First-principles data

r2SCAN+rVV10 predicts that B2C3LaTh2 (P2/m) has a theoretical electronic band gap of 0.00 eV.
DFT-HSE06 predicts that Li3WO3N (Pc) has a theoretical electronic band gap of 4.05 eV.